Computed values

crystal & space group & functional & remark & ω_max(Γ) [cm^-1] \\
\hline
trigonal Ru₄IrNi & P3m1, no. 156 & PET-OMat-S (machine-learned potential) & without LO-TO splitting & 264 \\